Computed values

oxygen interstitial close to the amorphous HfO₂/amorphous In₂O₃ interface, 1.4 Å into the amorphous In2O3 from interface 1, bonded to 2 In + 1 O at charge +2, bonded to 4 In at charge -2; TASK (remark: one site in one model; a metastable level in HSE06; the glass itself may hold the carrier; includes a wider rearrangement of the stack; the defect moves or rebonds away from this site; not converged with the cell's size; its depth differs with its charge; the same calculation in HSE06 missed its lab check); E(+2/+1) − EV, with EV of amorphous In₂O₃ 0.10 eV